Computed values

Q: What does GFN1-xTB (tight binding) give for Ge4Si3C in Cm?
A: The density of electronic states g(E) within roughly 0.2 eV on either side of the Fermi level is 0.184 states/eV per atom.

Q: What does SevenNet-l3i5 (machine-learned potential) give for Bi₂Li₃PS₆ in P-3m1, #164?
A: The E_f is -0.6 eV per atom.